A surface Mo atom (bonded to O and 10 Mo, and to O and C of the adsorbate; 1.1 Å below the adsorbate-free surface's top heavy atom) beside intact adsorbed Mo(CO)6 on Mo(110) with half a monolayer of O adsorbed at three-fold hollows in a (2×1) pattern (coverage 0.89 per nm²) was studied in RPBE ΔSCF on r2SCAN+rVV10 geometries (remark: its lab check passed, but had no case like this; at best metastable, as a reacted form is lower), where its core-level Mo 3d5/2 binding energy (from the Fermi level, calibrated to one measured line) equals 228.24 eV and its core-level Mo 3d5/2 binding-energy shift (relative to the substrate's own line) equals 0.34 eV.